According to RPBE at r²SCAN's lattice, a complex of Hf-site Si and the Li interstitial in monoclinic hafnia (C1-symmetric defect with net charge -1) has a mean distance from Si to 2 O neighbours (for the defect's Si) of 1.718 Å and a mean distance from Li to 2 O neighbours (for the defect's Li) of 1.940 Å.